Calculated properties

Crystal  Symmetry  Case  Method  Remark  Mobility of holes in the photodiode [cm²/(V s)]
Cd2B2O5  P-1  wavelength: 248, thickness: 2000, diameter: 80, bias: 5, gap: HSE06, bands: semilocal, electron mobility: 100  AMSET (on r²SCAN's bands)  with an input set by hand  1.0
MgSnN2  P-4m2  wavelength: 470, thickness: 500, diameter: 20, bias: 1.2, gap: HSE06, bands: semilocal, hole mobility: 51  a device simulation on DFT inputs  with an input set by hand  51.0